Computed values

monoclinic ZrO2 (space group P21/c), W on Zr's site, net spin 1 μB at charge +1 and 2 μB at charge 0
functional: HISS
remark: this method missed its lab check
transition level above valence band (+1/0): 3.95 eV
transition level below conduction band (+1/0): 2.19 eV

non-crystalline AlOF, reaction Al(NH3)2* + 3 F* → Al vacancy + AlF3(NH3)2(g) at a top Al atom (originally bonded to 4 F and 2 O), 1.39 nm² cell of a rebuilt version of the surface
functional: RPBE//r2SCAN+rVV10
remark: not checked against measurements; a state may be metastable; one site of one small amorphous model
desorption energy of the etch product: 0.83 eV

gaseous AsCl2(OtBu), name: (tert-butoxy)dichloroarsine
functional: ωB97X-D3(BJ)
zero-point energy: 3.537 eV

amorphous oxide with a metal composition of In:Ga:Zn = 3:1:1, In atom (neighbours O at 2.04, 2.11, 2.12, 2.13 and 2.46 Å; nearest metal In at 3.33 Å; 2.45 Å from the defect) at an O vacancy (charge +1; the missing O was bonded to 2 In, 1 Ga and 1 Zn; nearest metals Ga at 1.9 Å, In at 2.4 Å, In at 2.5 Å, Zn at 2.5 Å and In at 3.6 Å)
functional: LAK on r2SCAN geometries
remark: not checked against measurements; a learned potential made the glass; it may ionize in a larger cell; the isotropic part lacks core polarization; this form is never the stable one in HSE06
isotropic ¹¹⁵In hyperfine coupling: 150 MHz
principal ¹¹⁵In hyperfine value (smallest in size): 148 MHz
principal ¹¹⁵In hyperfine value (middle in size): 149 MHz
principal ¹¹⁵In hyperfine value (largest in size): 154 MHz

h-BN (space group P6$_{3}$/mmc, no. 194), (H$_{\mathrm{i}}$–H$_{\mathrm{i}}$) defect complex, at the measured lattice, charge -1, spin 1/2, about C2h symmetry, nucleus: N with 3 B at 1.44 to 1.45 Å, 3.49 Å from the atom with the most spin, mean of 2 alike
functional: HSE06
remark: this charge is never the stable one
isotropic ¹⁴N hyperfine coupling a: 0.06 MHz
axial ¹⁴N hyperfine coupling b (A∥ = a + 2b): 0.25 MHz
quadrupole coupling eQVzz/h of ¹⁴N: -0.13 MHz
field-gradient asymmetry η: 0.17
net spin on the atom (in its Voronoi cell): 0.004 electrons
net p spin on the atom (in its PAW sphere): 0.003 electrons

α-cristobalite SiO$_{2}$(101) surface with 4.9 single silanols/nm², etch step (*O)3Hf(OH) + HF(g) + H2O(g) → (*O)3HfF + H2O(g) + H2O(g) (HF replacing OH, with H2O as the proton's relay; Hf in place of the reacting Si atom), simulation cell of 1.63 nm²
functional: r2SCAN+rVV10
remark: a lower adsorbed state, with the proton already passed, may exist
zero-point correction to the co-adsorption energy of both molecules before reaction: 0.22 eV

hexagonal La$_{2}$O$_{3}$ (space group P$\bar{3}$m1, no. 164), point defect Pd$_{\mathrm{La}}$, chemical potentials referenced to the elemental phases
functional: r2SCAN with HSE06 band edges
remark: not checked against measurements
formation energy with Fermi level in mid gap: 7.93 eV
most stable charge with Fermi level in mid gap: -1 e

amorphous MoO$_{3}$ slab with a surface OH density of 4.1 per nm², modeling the native oxide on molybdenum, reaction MoCl5 → MoCl4* + Cl* at a full inhibitor layer of butanethiol (bound by BuSH + OH* → C4H9S* + H2O; 4.1 per nm²), less one molecule per cell,, A = 1.46 nm² per cell
functional: r2SCAN+rVV10
remark: not checked against measurements; a product has no bond to the surface, and might desorb; a surface atom is drawn up, over an unknown barrier; may be too low, as electrons probably enter the slab's coarsely sampled conduction band; one patch of a glass that a learned potential made
reaction energy (from the separated reactants to the adsorbed products): -1.45 eV

monoclinic HfO$_{2}$ (space group P2$_{1}$/c, no. 14), (H$_{\mathrm{i}}$–C$_{\mathrm{O}}$) defect complex, ground-state structure at each charge state q
functional: r2SCAN
remark: not checked against measurements
relaxation volume (charge +1, Fermi level at the valence band top): 2.2 Å³
relaxation volume (charge +1, Fermi level at the conduction band bottom): 3.1 Å³
slope of the formation energy with tensile biaxial strain in the (001) plane (charge +1, Fermi level at the valence band top): -110 meV/%
slope of the formation energy with tensile strain under uniaxial stress along [100] (charge +1, Fermi level at the valence band top): -7 meV/%

unsupported (010) nanosheet comprising 3 cationic layers of m-Hf$_{0.5}$Zr$_{0.5}$O$_{2}$ (P21/c), clean surfaces, Hf and Zr occupying alternate lattice planes
functional: one-shot HSE06 on r2SCAN+rVV10 orbitals and geometries
remark: not checked against measurements; it may have no barrier to the lower form; only metastable
surface energy (mean of both faces): 2.0 J/m2
energy relative to the bulk monoclinic (P21/c) phase: 1103.5 meV per cation

TiO$_{2}$:Al (rutile, 2 Al_Ti + 1 V_O in 8 f.u.), fully strained single-domain (110) epilayer on MoO$_{2}$, lowest-energy configuration sampled, SG P1, axes as in ideal rutile, a ≤ b, at 0 K and constant strain
functional: r2SCAN+rVV10 with PBEsol's Born charges and ε∞
remark: this method missed its lab check; the cell is polar, so this may be a frozen ferroelectric's response; undoped rutile TiO2 comes out much too soft
mean static permittivity: 46.5
static permittivity normal to the film: 62.3
static permittivity along a: 42.1
static permittivity along b: 45.1
static permittivity along c: 52.3

gas-phase reaction AlHI2 → AlI2 + H
functional: a collision-limit estimate on ωB97M-V//PBE0-D3(BJ)
remark: not checked against measurements
log10 of an upper bound on the high-pressure rate constant in s⁻¹ (200 °C): -20.7
log10 of an upper bound on the high-pressure rate constant in s⁻¹ (300 °C): -14.2
log10 of an upper bound on the high-pressure rate constant in s⁻¹ (400 °C): -9.6

atomic chlorine adsorbate layer on the Sc/Si-terminated ScSi(010) slab (bulk cell with c < a < b), in-plane cell area 1.16 nm²
functional: rev-vdW-DF2
remark: the program warned about an electronic state
work function (6.9 per nm²): 5.78 eV
mean Bader charge per adsorbate (6.9 per nm²): -0.68 e
work function (7.7 per nm²): 5.89 eV
mean Bader charge per adsorbate (7.7 per nm²): -0.66 e

O-vacancy defect in a-In-Ga-Zn-O of metal composition In:Ga:Zn = 1:2:1 (atomic), model 2 (171 atoms/cell)
functional: HISS
remark: a learned potential made the glass; not checked against measurements; corrected for the glass's own relaxation
long-range migration barrier from the deepest site (charge +2): 1.50 eV

aqueous complex formation ([Zn(H$_{2}$O)$_{6}$]^2+ + HS^- = [Zn(HS)(H$_{2}$O)$_{4}$]^+ + 2 H$_{2}$O), ligand, in any protonation state: sulfide
functional: r2SCAN-D4/SMD//B3LYP-D4 with 12 explicit outer waters
remark: the same calculation in ωB97M-V/SMD missed its lab check; the method's mean absolute error on like measurements is 1.9 log units
log10 of the binding constant at 25 °C: 5.8

Heusler Rh$_{2}$CuSn (space group Fm$\bar{3}$m, no. 225), structure optimized with r2SCAN
functional: HSE06
ballistic conductance per area (across the (001) plane): 0.598 ×10¹⁵ S/m²
ballistic conductance per area (across the (110) plane): 0.556 ×10¹⁵ S/m²
ballistic conductance per area (across the (111) plane): 0.573 ×10¹⁵ S/m²

ion-pair production in the gas phase (e + SiCl$_{3}$(NH$_{3}$) → NH$_{3}$⁺ + SiCl$_{3}$⁻ + e)
functional: B2GP-PLYP-D3(BJ)//ωB97X-D3(BJ)
remark: not checked against measurements
thermochemical threshold energy at 0 K: 7.49 eV

amorphous InGaZnO$_{4}$ quenched at 3 K/ps, In atom (bonded to 6 O at 2.08 to 2.41 Å), defect-free quenched configuration #7
functional: r2SCAN
remark: such values missed their lab check, which had only other elements; a learned potential made the glass
quadrupole coupling C_Q of ¹¹⁵In: -86 MHz
field-gradient asymmetry η: 0.48

gaseous Al(allyl)2⁺, singlet, cation of: bis(allyl)aluminium
functional: ωB97X-D3(BJ)
Hirshfeld charge on the Al atom: 0.59 e
Hirshfeld charge on each allyl ligand: 0.20 e

diamond cubic Si, point defect Cr$_{\mathrm{Si}}$, neutral defect with 2 unpaired electrons
functional: r2SCAN + T-matrix and Boltzmann transport
remark: this method missed its lab check; leaves out scattering by the defect's spin or reorientation
threshold defect concentration (lowering the lattice thermal conductivity at 300 K by 10%): 5.4e+18 cm⁻³
threshold defect concentration (lowering the lattice thermal conductivity at 300 K by 50%): 1.1e+20 cm⁻³

free-standing (100) film of 3 cation layers cut from body-centred tetragonal (P42/mnm) ZnO, bare slab, Miller indices for a 5.5 × 5.5 × 3.3 Å cell
functional: HSE06 on r2SCAN+rVV10 geometries
remark: not checked against measurements; the k-mesh can miss a band edge
electron affinity (from the bulk band edge, mean of both faces): 4.27 eV

amorphous oxide with a metal composition of In:Ga:Zn = 2:2:1, O atom (bonded to 1 In, 1 Ga and 2 Zn; 3.77 Å from the defect) at interstitial H (charge +1; as a hydroxyl; nearest metals Zn at 2.4 Å, Zn at 2.6 Å, In at 2.7 Å, In at 2.7 Å and In at 2.8 Å)
functional: r2SCAN
remark: not checked against measurements; a learned potential made the glass; without the cell's charged background, about 0.2 eV higher per unit of positive charge; with the core hole its sign may differ
initial-state O 1s binding-energy shift (relative to its element's mean in the defect-free film): -0.04 eV
initial-state O 1s binding-energy shift (relative to the same atom without the defect): 0.20 eV

gas-phase formation of Rh(NH$_{2}$NH)(CO)$_{4}$ and H$_{2}$ from RhH(CO)$_{4}$ and N$_{2}$H$_{4}$ by protonolysis
functional: ωB97M-V//ωB97X-D3(BJ)
remark: this method missed its lab check on transition metals' reaction enthalpies; a species has a lower, rearranged form
reaction enthalpy at 298 K: 102.3 kJ/mol
Gibbs energy of reaction at 100 °C and 1 bar: 115.0 kJ/mol
Gibbs energy of reaction at 200 °C and 1 bar: 118.3 kJ/mol
Gibbs energy of reaction at 300 °C and 1 bar: 121.2 kJ/mol
Gibbs energy of reaction at 400 °C and 1 bar: 123.9 kJ/mol

zinc blende GaSb, point defect B$_{\mathrm{Sb}}$, q = -2, defect density 1×10²⁰ cm⁻³, without phonon-carrier scattering
functional: r2SCAN + T-matrix and Boltzmann transport
remark: this method missed its lab check on dopants that give free carriers; the defect's scattering is probably a little low
mean phonon-defect scattering rate (0.5 THz): 0.062 ns⁻¹
mean phonon-defect scattering rate (1 THz): 1.2 ns⁻¹
mean phonon-defect scattering rate (1.5 THz): 18 ns⁻¹
mean phonon-defect scattering rate (2 THz): 71 ns⁻¹
mean phonon-defect scattering rate (3 THz): 110 ns⁻¹